Q: What does vdW-DF-cx give for Bi4GeS7 (No. 164)?
A: The formation energy is -0.4 eV per atom.

Task: estimate the r2SCAN+rVV10 result for CsAgTe (No. 51).
Answer: bulk modulus 16 GPa

Q: What does HSE06 give for Be2GeSiN4 (No. 7)?
A: The computed band gap is 6.1 eV.

Q: What does r2SCAN give for LuIn3Al8P12 (No. 1)?
A: The formation energy is -0.7 eV per atom.